Computed values

RPBE-D3//r2SCAN+rVV10 predicts that RuCp2 adsorbed on amorphous SiO2 with 4.1 OH per nm² (coverage 0.69 per nm², intact) (remark: the same calculation in r2SCAN+rVV10 missed its lab check; one small patch, and a learned potential made the glass; the surface is metastable, as it has a lower form) has a ΔE<sub>ads</sub> (negative means binding) of -1.01 eV.